Calculated properties

CrSnO4 (I-4m2, tetragonal) by r²SCAN+rVV10 => density of states within about 0.2 eV of the Fermi energy 0.113 states/eV per atom, spin polarization near the Fermi level 100 %, largest atomic spin magnetic moment 1.948 Bohr magnetons
Rh5Ni, (110) film, about 8 Å thick ({100} on the underlying cubic axes) by HSE06 => density of states within about 0.2 eV of the Fermi energy 1.499 states/eV per atom
(0001)-oriented Mg4NiCu2 surface (R-3m, rhombohedral), 14.0-Å-thick slab by r²SCAN => density of states within about 0.2 eV of the Fermi energy 0.460 states/eV per atom
(100)-oriented BaCuSn3 surface (I4mm, tetragonal), 4.9-Å-thick slab by r²SCAN (remark: doubtful) => density of states within about 0.2 eV of the Fermi energy 0.705 states/eV per atom